Simulation summary

1. Si–N bond-breaking reaction between H<sub>2</sub>PO<sub>4</sub>⁻ and a cluster mimicking silicon nitride (Si(NH<sub>2</sub>)F<sub>2</sub>-NHSiH<sub>3</sub>) under aqueous conditions, associative attack at 1 molar etchant, with 3 more water molecules included explicitly: PBE0-D3(BJ)/SMD//B3LYP-D4 (remark: this method missed its lab check) Gibbs energy of the reactant complex relative to the separated reactants (25 °C) 14.2 kJ/mol, Gibbs energy of the first transition state relative to the separated reactants (Si-O forms and H transfer, 25 °C) 35.3 kJ/mol, Gibbs energy of the first intermediate relative to the separated reactants (adduct, 25 °C) -33.0 kJ/mol, Gibbs energy of the second transition state relative to the separated reactants (Si-O forms, 25 °C) 2.1 kJ/mol, Gibbs energy of the second intermediate relative to the separated reactants (adduct, 25 °C) -14.0 kJ/mol, Gibbs energy of the third transition state relative to the separated reactants (H transfer, 25 °C) -13.1 kJ/mol
2. the aqueous cleavage of the Sn-O bond of Sn(OH)-OSnOH (a cluster model of SnO) by H2O2 (keeping its O-O bond), 3 further explicit waters, etchant at 1 mol/L, a path on which the metal first binds the new group: ωB97M-V/C-PCM//B3LYP-D4 (remark: this method missed its lab check; includes the metal's uptake of water; the metal may hold too few waters; forms with a further bridge, which can be much lower, were left out) Gibbs energy of the reactant complex relative to the separated reactants (25 °C) -90.1 kJ/mol, Gibbs energy of the first transition state relative to the separated reactants (Sn-O forms, Sn-O breaks and H transfer, 25 °C) -77.8 kJ/mol, Gibbs energy of the first intermediate relative to the separated reactants (with the bond whole and a new group other than water on the metal, 25 °C) -95.4 kJ/mol, Gibbs energy of the second intermediate relative to the separated reactants (with the bond whole and a new group other than water on the metal, 25 °C) -85.3 kJ/mol, Gibbs energy of the third transition state relative to the separated reactants (Sn-O breaks and H transfer, 25 °C) -57.9 kJ/mol, Gibbs energy of the product complex relative to the separated reactants (25 °C) -89.0 kJ/mol
3. SiH<sub>2</sub>(GeH<sub>3</sub>)-GeH<sub>3</sub> + H<sub>2</sub>O<sub>2</sub> reaction in water (Si–Ge bond oxidation, cluster model of SiGe), without additional explicit water molecules, one-step (concerted) oxidation, etchant at 1 M: ωB97M-V/C-PCM//B3LYP-D4 (remark: this method missed its lab check) Gibbs energy of the reactant complex relative to the separated reactants (25 °C) 34.4 kJ/mol, Gibbs energy of the transition state relative to the separated reactants (Si-O forms, Ge-O forms, Si-Ge breaks and O-O breaks, 25 °C) 173.5 kJ/mol, Gibbs energy of the product complex relative to the separated reactants (25 °C) -402.2 kJ/mol
4. oxidation of the Si-C bond in the SiC-or-SiCO model cluster SiF<sub>3</sub>-CH<sub>2</sub>SiH<sub>3</sub> by H<sub>2</sub>O<sub>2</sub> in the presence of F⁻ in water, multi-step oxidation pathway, 3 extra explicit waters, 1 mol L⁻¹ pre-associated etchant: r2SCAN-D4/SMD//B3LYP-D4 (remark: this method missed its lab check) Gibbs energy of the reactant complex relative to the separated reactants (25 °C) 24.9 kJ/mol, Gibbs energy of the first intermediate relative to the separated reactants (adduct, 25 °C) -17.1 kJ/mol, Gibbs energy of the second intermediate relative to the separated reactants (adduct, 25 °C) 37.8 kJ/mol, Gibbs energy of the third transition state relative to the separated reactants (C-O forms, Si-C breaks and O-O breaks, 25 °C) 50.0 kJ/mol, Gibbs energy of the product complex relative to the separated reactants (25 °C) -321.9 kJ/mol